Simulation summary

[WC] BaCrS2O8 in R-3: theoretical band gap = 0.00 eV
[DFT-HSE06] Cl4MnSr in P2/m, No. 10, 120° spin spiral: theoretical band gap = 5.00 eV
[DFT (LDA)] SSe7Ti2V2 in P3m1, No. 156: theoretical band gap = 0.00 eV
[rSCAN] shcherbinaite (vanadium(V) oxide), sheared by +1.5% between the [001] and [010] axes: theoretical band gap = 1.97 eV [observed: unstrained V2O5 (Pmmn): band gap 2.2 eV (indirect)]
[HSEsol] C14H14N4O4 in P-1, No. 2: theoretical band gap = 3.12 eV
[r²SCAN0] AlIn2N4Y in P4/mmm, No. 123: theoretical band gap = 2.11 eV
[TASK] LuO3Sb in R3m, No. 160: theoretical band gap = 5.03 eV
[AM05] CsLuCl2Br2 in R3m, at 0.5 GPa: theoretical band gap = 4.23 eV
[rMGGAC] GaSeS in P1: theoretical band gap = 1.85 eV
[SCAN+rVV10] AsGaNSb in Pmm2, No. 25: theoretical band gap = 0.00 eV
[GW (G₀W₀@HSE06)] Hg2P4SiSn in Aem2, No. 39: theoretical band gap = 0.62 eV
[DFT (LDA)] CNi2 in Pnnm, No. 58: theoretical band gap = 0.00 eV